Calculated properties

ωB97M-V/SMD//B3LYP-D4 run on Si–Si bond cleavage in the SiGe cluster model SiH2(OH)-Si(GeH3)3 by HF2⁻ in aqueous solution, plus 3 explicit H2O, etchant conc. 1 M, proceeding associatively (remark: this method missed its lab check; the change with temperature is unreliable) finished: Gibbs energy of activation at 80 °C taken as the largest increase from the reactants or any preceding minimum = 68.0 kJ/mol, log10(k_Eyring/s⁻¹) per bond at 80 °C with 1 mol/L etchant = 2.8
rev-vdW-DF2 run on SiF2CH3(ads) on Mo3Si(110) with Si termination (remark: this method missed its lab check) finished: E_f (vs. CH4(g), SiH4(g), HF(g), H2(g)) = -3.03 eV
ωB97X-D3(BJ) run on gas-phase reaction Ru(chd)(CO)2 + Si(NH2)4 → RuH(NHSi(NH2)3)(chd)(CO)2, second reactant: a molecular model of an amino group; surface modeled: silicon nitride; chd: 1,3-cyclohexadiene (remark: a species has a lower, rearranged form; the path may end in a higher isomer of the product) finished: molar reaction entropy ΔrS at T = 298 K and p = 1 bar = -183.4 J/(mol K), change in zero-point energy on reaction = -2.2 kJ/mol
HSE06 run on zircon (ZrSiO4), point defect La_Zr, global-minimum configuration found for each charge state (remark: not checked against measurements) finished: relaxation volume at charge -1, Fermi level at the top of the valence band = 17.8 Å^3, relaxation volume in charge state -1 with the Fermi level at the conduction band minimum = 13.4 Å^3, strain derivative of the defect formation energy, dE_f/dε, for biaxial tension in the (001) plane, q = -1, EF at the VBM = -322 meV/%, dE_f/dε (uniaxial stress ∥ [100], tensile ε > 0, q = -1, EF = E_VBM) = -154 meV/%
r2SCAN run on InGaZnO4 (space group P2/m), point defect Pt_Ga, -1 charge state, Ga and Zn arranged in ordered rows (remark: such values missed their lab check, which had only other elements) finished: Zn 2p binding-energy shift from the defect-free crystal in the initial-state approximation (average of 2 atoms 2.9 Å from the defect center) = -0.41 eV, Zn 2p binding-energy shift from the defect-free crystal in the initial-state approximation (average of 2 atoms 3.0 Å from the defect center) = -0.38 eV, Ga 2p initial-state CLS (binding-energy scale, perfect-crystal reference) of one atom at a distance of 3.2 Å from the defect centre = -0.50 eV, Ga 2p binding-energy shift from the defect-free crystal in the initial-state approximation (average of 2 atoms 3.5 Å from the defect center) = -0.46 eV, In 3d binding-energy shift from the defect-free crystal in the initial-state approximation (average of 2 atoms 3.6 Å from the defect center) = -0.28 eV, Zn 2p binding-energy shift from the defect-free crystal in the initial-state approximation (average of 2 atoms 3.7 Å from the defect center) = -0.55 eV
r²SCAN+rVV10 run on MFM capacitor at V = 0 (film: Pca21 Hf0.5Zr0.5O2 (001), both electrodes: TiN (111) with Ti termination), 8 cation planes thick, ordered alloy, rock-salt TiN strained to fit the film, abrupt single-domain model, polarization counted from cubic fluorite, with 1/2 N added for each outermost cation at its top interface, polarized toward the top interface, at the interface that the polarization points away from (remark: not checked against measurements) finished: areal number density of film Hf to electrode Ti contacts = 12.6 per nm², min. contact length (film Hf to electrode Ti) = 2.92 angstrom, average Hf–Ti contact length (Hf in the film, Ti in the electrode) = 3.39 angstrom
RPBE//r²SCAN+rVV10 run on otherwise clean Si(001)-2×1, with one Ge atom in the nearest like top site that isn't bonded to the site, reaction GeH3* → GeH2* + H* (decomposition of an adsorbed fragment; the group's H moves to a surface Si atom that is three or more bonds from its site, and its Ge atom bonds to a surface Ge atom that is two bonds from its site) at the two atoms of one dimer (Si-GeH3 and Si-H), 2.36 nm² cell (remark: r2SCAN+rVV10 missed its lab check on barriers; a bare dimer is flat rather than buckled in some state; a lower path may exist; a spin crossing wasn't calculated; a structure isn't fully relaxed) finished: activation energy = 0.86 eV, energy barrier of the reverse step = 1.01 eV
r²SCAN+rVV10 run on chlorine-terminated m-HfO2(-111) with a Cl surface density of 9.2 nm⁻², reaction HfBr2* + 2 Cl* → Hf vacancy + HfCl2Br2(g) at a top Hf atom (originally bonded to 4 O and 3 Cl), surface area of 1.31 nm² per cell (remark: not checked against measurements; includes the strain of a crowded layer; may include a rearrangement of the surface) finished: etch product desorption energy = 1.53 eV
one-shot HSE06 on r²SCAN+rVV10 orbitals and geometries run on free-standing Hf0.5Zr0.5O2 slab (parent phase: monoclinic P21/c, orientation: (-111), cation layers: 2), Hf/Zr alternating plane by plane, after adsorption of 4 H2O per side per 44 Å² cell (remark: not checked against measurements; some molecules are loosely bound and turn easily; sensitive to the arrangement of H; the k-mesh can miss a band edge) finished: IP (average of both sides) = 6.30 eV, mean electron affinity of the two faces = 0.53 eV, calculated electronic band gap (counting any surface states) = 5.77 eV
r²SCAN+rVV10 run on α-cristobalite SiO2(101) surface with a single-silanol density of 4.9 nm⁻², reaction O-GaEt2* + H2O + H2O → O-GaEt(OH)* + C2H6 + H2O (co-reactant's ligand exchange; following O-H* + GaEt3 → O-GaEt2* + C2H6; the grafted Ga is bonded to one O and one OH of the surface), A = 1.63 nm² per surface cell finished: ZPE contribution to the surface reaction barrier Ea, referenced to the adsorbed reactant = -0.14 eV, change in the transition-state energy on including ZPE, versus separated reactants = 0.09 eV, zero-point correction to the co-adsorption energy of both molecules before reaction = 0.23 eV, change in zero-point energy from the separated reactants to the separated products = 0.06 eV
r2SCAN run on amorphous Ga2O3, O atom (bonded to 4 Ga; 3.35 Å from the defect) at an O vacancy holding one H (charge +1; as H on metal; the missing O was bonded to 3 Ga; nearest metals Ga at 1.7 Å, Ga at 2.5 Å, Ga at 2.6 Å, Ga at 3.6 Å and Ga at 3.6 Å) (remark: such values missed their lab check; a learned potential made the glass; includes a lasting rearrangement of the glass) finished: C_Q (e²qQ/h) of ¹⁷O = 2.77 MHz, ηQ = 0.71
scalar-relativistic ωB97M-V run on K + Ti system (two neutral atoms in free space), collision: head-on, energy: CM frame, electronic state: lowest found (remark: not checked against measurements) finished: closest-approach distance at 1 eV = 2.223 angstrom, closest-approach distance at 3 eV = 1.900 angstrom, closest-approach distance at 10 eV = 1.572 angstrom, closest-approach distance at 30 eV = 1.276 angstrom, closest-approach distance at 100 eV = 0.954 angstrom, closest-approach distance at 300 eV = 0.716 angstrom
r2SCAN run on Ag (space group Fm-3m), Ru solute atom at an Ag lattice site, coherent TB on (111), finished: ruthenium Bader net charge at the nearest site to the fault plane = 0.00 e, d_min(Ru–X) at the site nearest the fault plane, X = any neighboring atom = 2.872 angstrom, QTAIM charge of Ru at a site remote from the fault = 0.04 e, nearest-neighbor distance of Ru far from the fault = 2.878 angstrom, relaxation volume at a bulk-like site far from the fault plane = -2.9 Å^3
optB88-vdW//rev-vdW-DF2 run on N/Ti-terminated TiN(100) with adsorbed cyclo-CCHCHCHCH (remark: the same calculation in rev-vdW-DF2 missed its lab check) finished: E_form using CH4 gas and H2 gas as references = 6.02 eV
HSE06-D3(BJ)//r²SCAN+rVV10 run on bare MgO(100), reaction Mg* + CH3SH(g) → Mg(SCH3)* + H* (on O) at a top Mg atom (originally bonded to 5 O), 1.41 nm² cell (remark: not checked against measurements) finished: reaction energy of the ligand's uptake = -0.74 eV
harmonic transition-state theory on rev-vdW-DF2 run on SiH3(ads) → SiH2(ads) + H(ads) on Si-terminated CoSi2(111) (remark: this method missed its lab check on barriers) finished: log10 of the forward rate constant in s⁻¹ at 200 °C = 9.8, log10 of the forward rate constant in s⁻¹ at 300 °C = 10.3, log10 of the forward rate constant in s⁻¹ at 400 °C = 10.6, log10 of the reverse reaction rate per site in s⁻¹ at unit coverages and 300 °C = 8.0
rev-vdW-DF2 run on Al(acac) adsorbed on Mo(111), acac: acetylacetonate (remark: this method missed its lab check) finished: ΔE_form (ref. Al(s), CH4(g), H2O(g), H2(g)) = 0.99 eV
r2SCAN run on C at the coincidence interface of Ru(0001) with O-terminated α-quartz SiO2(0001), one solute atom per 0.82 nm², matched at 13:4 surface cells, rotated by 13.9°, SiO2 strained by -0.9% and -0.9% (remark: not checked against measurements; an idealized interface, with no sites tried inside the SiO2; the fracture surfaces are metastable; the bare oxygen-rich face may have a lower form) finished: energy to move a solute from an interstitial site in bulk Ru to the Ru fracture surface (negative if bound) = -1.73 eV
r²SCAN ΔSCF on HSE06+D3(BJ) geometries run on amorphous HfO2/monolayer MoS2 stack, Hf atom (bonded to 6 O at 1.99 to 2.27 Å; 2.6 Å from the defect's centre; 5.1 Å into the amorphous HfO2 from the interface) at interstitial H (charge +1; 5.9 Å into the amorphous HfO2 from the interface) in a stack (remark: atoms' shifts narrowly missed their lab check; one small model of the interface; the frozen core made Hf's shifts 21% too large in test molecules) finished: Hf 4f binding energy shift relative to the average inside the defect-free amorphous HfO2 = 0.21 eV
r2SCAN run on a-In–Ga–Zn–O with cation ratio In:Ga:Zn = 3:1:2, O atom (bonded to 3 In and 1 Zn; 3.21 Å from the defect) at interstitial H (charge +1; as a hydroxyl; nearest metals Zn at 2.4 Å, In at 2.5 Å, In at 2.7 Å, Ga at 3.0 Å and In at 3.0 Å) (remark: not checked against measurements; a learned potential made the glass; without the cell's charged background, about 0.2 eV higher per unit of positive charge; with the core hole its sign may differ) finished: O 1s binding energy shift without final-state effects, relative to the O average in the defect-free film = -0.43 eV, initial-state O 1s core-level binding energy shift relative to the same atom in the defect-free structure = 0.07 eV
ωB97X-D3(BJ) run on the transition state of the gas-phase protolysis SnCl2 + HCOOH → Sn(HCOO)Cl + HCl, singlet path finished: magnitude of the imaginary vibrational frequency = 134 cm-1, Σq_Hirshfeld (atoms of reactant 1) = 0.16 e
LAK on r²SCAN geometries run on a-In–Ga–Zn–O with cation ratio In:Ga:Zn = 1:3:2, In atom (bonded to 5 O and 1 H; to 5 O without the defect; 1.91 Å from the defect) at interstitial H (charge -1; as H on metal; nearest metals Zn at 1.8 Å, In at 1.9 Å, Ga at 2.7 Å, In at 3.2 Å and Ga at 3.2 Å) (remark: such values missed their lab check, which had only other elements; a learned potential made the glass; usually not the lowest form at this charge) finished: ¹¹⁵In quadrupolar coupling constant C_Q = 296 MHz
HSE06 on r²SCAN geometries run on a-In–Ga–Zn–O with cation ratio In:Ga:Zn = 3:1:1, Ga atom (bonded to 4 O; 3.80 Å from the defect) at interstitial H (charge +1; as a hydroxyl; nearest metals In at 2.6 Å, In at 2.6 Å, In at 2.8 Å, In at 2.9 Å and In at 3.1 Å) (remark: such values missed their lab check; a learned potential made the glass; the sign means little, as η is near 1) finished: ⁷¹Ga quadrupolar coupling constant C_Q = -13.7 MHz
r2SCAN run on WSi2 (space group I4/mmm), free-standing 0.57 nm diameter [100] nanowire, 6 atoms per repeat, as W2Si4 (remark: partly reconstructed from the ideal cut) finished: smearing-broadened DOS(EF) for an in-gap Fermi level = 0.153 states/(eV atom)